PET-OMat-S (machine-learned potential) run on Ru2W3Si10 (C2/m, monoclinic) finished: energy of formation = -0.30 eV/atom